r2SCAN+U predicts that FeTi₂NbO₈ (space group Amm2) has a formation energy per atom of -2.87 eV atom⁻¹.